DFT results

At the r2SCAN, for the best-conducting or the mean polarisation level, monoclinic Hf4N5 in C2/m shows a lowest plasmon energy for the electric field along the most conductive direction or averaged over directions of 15.94 eV.